Computed values

At the HSE06 ΔSCF on r2SCAN+rVV10 geometries level, a surface O atom (bonded to 3 Sn, and to Zn of the adsorbate; 2.1 Å below the adsorbate-free surface's top heavy atom) beside the adsorbed product of the step O-H* + O-ZnEt* → (O)2Zn* + C2H6 (earlier: ZnEt2 binds at O-H and loses Et as C2H6) on hydroxylated SnO2(110) surface of rutile carrying 4.7 terminal plus 4.7 bridging OH per nm² (coverage 0.78 per nm²) (remark: its lab check passed, but had no case like this; the product may have lower forms) shows an O 1s core-level binding energy (CLBE, from the surface's pre-adsorption vacuum level, aligned to one measured peak) of 536.17 eV and a ΔEB(O 1s) relative to the substrate line of 0.14 eV.